DFT results

orthorhombic rhodium monosilicide in Pnma, oxygen interstitial
functional: RPBE + defect scattering theory
remark: not checked against measurements; only the initial slope, as a whole at.% may add far less
isotropic average of the dilute-limit defect resistivity per at.%: 173 μΩ cm per at.%